Calculated properties

rev-vdW-DF2 gives COOH adsorbed on CO-precovered Ru(10-15) with 8.9 CO per nm² (supercell area of 1.35 nm²) (remark: the layer rearranges into a higher form than its reference, and a lower one may exist; the search may have missed a lower arrangement of the layer) a q_Bader(ads) of -0.30 e, a change in work function due to adsorption of -0.48 eV and a highest harmonic vibrational frequency of the adsorbate of 3495 cm^-1.

DD-PBE0 on HSE06 geometries predicts that a Zn-for-Al substitution neighboring a Mg-for-Al substitution in wurtzite aluminum nitride (charge +1, spin 3/2, about C1 symmetry, nucleus: Al with 4 N at 1.87 to 1.91 Å, 1.91 Å from the atom with the most spin) (remark: the ground state is unsure; the isotropic part lacks core polarization) has an a_iso(²⁷Al) of -8.07 MHz and a ²⁷Al anisotropic hyperfine constant b (A∥ = a + 2b) of 0.43 MHz.

HSE06 on r2SCAN geometries predicts that an O atom (bonded to 3 Ga; 2.50 Å from the defect) (the higher in coupling of 2 such) at an O vacancy holding two H (charge +2; as one H on metal and a hydroxyl; the missing O was bonded to 3 Ga; nearest metals Ga at 1.8 Å, Ga at 2.0 Å, Ga at 2.2 Å, Ga at 3.1 Å and Zn at 3.6 Å) in amorphous Ga-Zn-O with Ga:Zn = 5:1 (remark: such values missed their lab check; a learned potential made the glass) has a ¹⁷O C_Q of 4.47 MHz.

PBEsol predicts that the band of the antisymmetric Hf-Cl stretch of Cl bonded to Hf (2 modes per cell) at the reacting site after the step O-H* + HfCl4 → O-HfCl3* + HCl on α-quartz SiO2(0001) covered with geminal silanols at a density of 9.7 nm⁻² (1.4 nm² surface cell) (remark: such values missed their lab check in r2SCAN+rVV10; the product may have lower forms; less sure, as it couples to atoms that were held) has an intensity-weighted band center in the harmonic approximation of 369 cm^-1.

PBEsol on r2SCAN geometries predicts that Ta-site In in amorphous Ta75Si25 (avg. over sites) (remark: not checked against measurements; a learned potential made the glass; only 2 sites gave a value; sites were chosen for an easy hop of the host's atom) has a dopant–vacancy pair binding energy, adjacent Ta vacancy, positive if attractive of 0.30 eV.

RPBE-D3//r2SCAN+rVV10 gives aniline adsorbed on diamond(111), with one H on each top C atom (intact molecule, surface coverage 1.14 nm^-2) (remark: not checked against measurements) an adsorption energy E_ads (negative = exothermic) of -0.48 eV.

HSE06 (partly with r2SCAN force constants) + T-matrix and Boltzmann transport gives S on O's site in alpha-Ga2O3 (space group R-3c) (neutral, 1e20 defects/cm³, averaged over directions) (remark: the same calculation in r2SCAN missed its lab check) a loss of lattice thermal conductivity (LTC) at room temperature of 10 % and an extra thermal resistivity at room temperature of 7.9 m K/kW.

r2SCAN+rVV10 predicts that Y in place of Hf at the 180° domain wall on (010) in polar orthorhombic (Pca21) HfO2 (with the tetragonal pattern kept and the polar layers in register, at -2% biaxial strain across the polar axis, charge -1, defect at (0, 0, 0) of the non-polar parent's cell, one defect per 52 Å² of wall) (remark: not checked against measurements; the wall is held partway through a step, so it depends on the defects' spacing; uncorrected for its images' field, which can attract the wall) has a domain-wall binding energy of the defect (positive = bound) of 0.195 eV.

r2SCAN predicts that Tl-doped SiGe (F-43m, 3.7×10²⁰ cm⁻³, 1.56% of Si sites substituted) (ordered-alloy model without spin-orbit coupling, periodic arrangement of neutral dopant atoms, undoped bulk r2SCAN cell dimensions) (remark: the same calculation in HSE06 missed its lab check) has a theoretical dopant-induced band-gap change ΔEg between host-derived band edges of -0.122 eV.

r2SCAN predicts that an O atom (bonded to 3 In; 3.56 Å from the defect) at interstitial H (charge -1; as H on metal; nearest metals Zn at 1.7 Å, In at 2.0 Å, Zn at 2.5 Å, In at 3.1 Å and In at 3.3 Å) in amorphous In-Zn-O with In:Zn = 2:1 (remark: such values missed their lab check; a learned potential made the glass; usually not the lowest form at this charge; includes a lasting rearrangement of the glass) has a ¹⁷O C_Q of 4.73 MHz and a quadrupolar asymmetry parameter ηQ of 0.64.

rev-vdW-DF2//r2SCAN+rVV10 predicts that HNMe2 adsorbed on bare Ge(111), with adatoms and rest atoms (2×2) (coverage 0.60 per nm², intact) (remark: the same calculation in r2SCAN+rVV10 missed its lab check) has an adsorption energy E_ads (negative = exothermic) of -0.66 eV.

HSE06 predicts that C on O's site near the interface of amorphous Al2O3 on amorphous In3GaZn2O8 (2.3 Å into the amorphous In3GaZn2O8 from interface 1) (remark: one site in one model; one charge is only metastable; the glass itself may hold the carrier; a nearby site is lower; a lower state of another sort isn't counted; includes a wider rearrangement of the stack; an unsure charge correction; this method missed its lab check) has a defect level (+6/+4) above EV of a-In3GaZn2O8 of 2.64 eV.

ωB97M-V/C-PCM//B3LYP-D4 with no outer waters gives the aqueous equilibrium [Ce(H2O)8]³⁺ + C2H4NO2⁻ ⇌ [Ce(C2H4NO2)(H2O)6]²⁺ + 2 H2O (ligand, in any protonation state: acetohydroxamate) (remark: the same calculation in ωB97M-V/SMD missed its lab check) a binding constant expressed as log10 K at 25 °C of 25.4.

r2SCAN gives a Sr-for-Hf substitution neighboring a C-for-O substitution in monoclinic hafnium oxide (energetically preferred configuration in each charge state) (remark: the pair may not be bound; not checked against measurements) a relaxation volume (charge state -3, electron reservoir at the VBM) of 23.0 Å^3 and a relaxation volume in charge state -3 with the Fermi level at the conduction band minimum of 20.4 Å^3.

r2SCAN predicts that a Zn atom (bonded to 4 O; to 5 O without the defect; 3.29 Å from the defect) at interstitial H (charge +1; as a hydroxyl; nearest metals Ga at 2.3 Å, Zn at 2.3 Å, Zn at 2.7 Å, Ga at 2.8 Å and In at 3.0 Å) in reduced-density amorphous InGaZnO4 (ρ = 5.53 g cm⁻³) (remark: such values missed their lab check; a learned potential made the glass) has a ⁶⁷Zn NMR quadrupolar coupling parameter C_Q of 23.6 MHz and a quadrupolar asymmetry parameter ηQ of 0.85.

RPBE//r2SCAN+rVV10 gives the reaction O-H* + O-InMe2* → (O)2InMe* + CH4 (later ligand exchange; following O-H* + InMe3 → O-InMe2* + CH4; the grafted In is bonded to one O and one OH of the surface) on hydroxylated wurtzite ZnO(0001) surface with a bridging OH density of 5.6 nm⁻² (1.08 nm² supercell) (remark: not checked against measurements; may be largely strain; the polar slab has an unscreened field) a reaction energy with products at infinite separation of 0.07 eV, a pre-desorption reaction energy (to adsorbed products) of 0.26 eV and a desorption energy of the volatile product of -0.19 eV.